## MeSH adsorbed on α-cristobalite SiO2(101) with 4.9 single silanols per nm², undissociated, 0.61 molecules/nm²
r²SCAN+rVV10 results
energy cost of deforming the surface to its adsorbed geometry: 0.07 eV
adsorbate strain energy (distortion/interaction analysis): 0.00 eV
interaction energy of the strained adsorbate and surface in the distortion/interaction analysis: -0.61 eV
nonlocal dispersion contribution to the adsorption energy: -0.17 eV
ΔZPE of adsorption: 0.05 eV
highest normal-mode wavenumber of the adsorbate in the harmonic approximation: 3158 cm⁻¹